[r²SCAN] Ag2GaTi3 in P4/mmm: density = 7.270 g/cm³, mean distance to the nearest neighbour = 2.795 Å, lattice constant a = 2.834 Å, lattice constant c = 12.20 Å, mean distance from the Ag site to its 12 nearest neighbours = 2.882 Å
[HSE06] OsP4Ru in P2/m, at the lattice parameters of OsRuAs4: calculated band gap = 1.17 eV